Computed values

ωB97M-V//r2SCAN+rVV10 run on six-coordinate site of α-AlF₃(011̄2), reaction Al* + F* + H(Me2amd)(g) → Al(Me2amd)* + HF(g) (Me2amd = N,N'-dimethylacetamidinate) at a top Al atom (originally bonded to 6 F), simulation cell with a 1.92 nm² cross-section parallel to the surface (remark: not checked against measurements) finished: reaction energy of the ligand's uptake = -1.00 eV
r²SCAN run on NbAl₃ (space group I4/mmm, no. 139), Ir dissolved, chemical-potential range limited by precipitation of the pure elements or by vacancies forming spontaneously, without other compounds as competing phases (remark: this method missed its lab check) finished: equilibrium activation energy of diffusion by Al vacancies, from its most stable site (Nb-rich) = 3.71 eV, equilibrium activation energy of diffusion by Al vacancies, from its most stable site (Al-rich) = 5.90 eV
rev-vdW-DF2 run on Al₂O₃(11̄02) (α phase, clean surface), ordered monolayer of the sulfonic acid C10H5F17O3S (R-SO3H → RSO3* + H*, R = 1H,1H,2H,2H-perfluorodecyl, H* on a surface anion), 2.05 molecules/nm², 1 per cell (remark: this kind of calculation missed its lab check; such tilts were far too large) finished: tilt of the tails from the surface normal = 53 degrees
HSE06 run on wurtzite GaN (space group P63mc), Mn on Ga's site next to S on N's site, charge 0, spin 5/2, about Cs symmetry, nucleus: Ga with 4 N at 1.90 to 1.96 Å, 3.22 Å from the atom with the most spin, mean of 2 alike finished: quadrupole coupling eQVzz/h of ⁶⁹Ga = -12.1 MHz, field-gradient asymmetry η = 0.56, net spin on the atom (in its Voronoi cell) = 0.010 electrons, net s spin on the atom (in its PAW sphere) = 0.003 electrons, net p spin on the atom (in its PAW sphere) = 0.004 electrons, net d spin on the atom (in its PAW sphere) = 0.003 electrons
rev-vdW-DF2//r2SCAN+rVV10 run on H-covered diamond(001)-2×1, neutral Al atom on C's site, cell cross-section 1.01 nm² parallel to the surface (remark: r2SCAN+rVV10 missed its lab check; includes a rearrangement of the surface) finished: segregation energy from the ninth atomic layer to the top atomic layer (negative if favourable) = -5.30 eV, segregation energy from the ninth atomic layer to the third atomic layer (under a dimer row) (negative if favourable) = -0.70 eV
r2SCAN molecular dynamics run on MgO(100) with each replaced O exchanged for 2 Cl, 5.7 per nm², starting from the bare surface, recoil ejection of Mg from the surface, Mg atom 1.42 Å below the topmost atom, with 6 Mg-Cl bonds to the surface, 11.52 eV recoil along the outward surface normal, 1.41 nm² cell, 0 K, single trajectory finished: rise of the Mg (at 44.86 fs) = 3.55 Å, rise of the Mg (at 55.12 fs) = 4.09 Å, rise of the Mg (at 64.77 fs) = 4.53 Å, rise of the Mg (at 77.98 fs) = 5.06 Å, rise of the Mg (at 93.4 fs) = 5.58 Å, rise of the Mg (at 107.96 fs) = 6.02 Å
r2SCAN on HSE06 geometries run on diamond cubic Si (space group Fd-3m), Sn on Si's site next to interstitial Cu, charge 0, spin 1/2, about C2v symmetry, nucleus: Si with 4 Si at 2.35 to 2.36 Å, 4.8 Å from the atom with the most spin, mean of 2 alike (remark: probably depends on the cell's size; the isotropic part lacks core polarization) finished: isotropic ²⁹Si hyperfine coupling a = -75.2 MHz, axial ²⁹Si hyperfine coupling b (A∥ = a + 2b) = -2.61 MHz
rev-vdW-DF2 run on COOH(ads) on CO-precovered Ir(111) with a CO areal density of 3.9 × 10^14 cm⁻², 1.03 nm² of surface per periodic cell finished: net Bader charge on the adsorbate = -0.24 e, work function change on adsorption = -0.04 eV, highest harmonic wavenumber of the adsorbate = 3586 cm-1